First-principles data

| compound | theory | closest Zr contact distance at the base of the step [Å] | absolute Hirshfeld spin magnetic moment at the base of the step [μB] |
|---|---|---|---|
| adsorbed Pt monomer at a type-B step (triangular microfacet) on Zr(0001) | DFT (PBEsol) | 2.62 | 0.00 |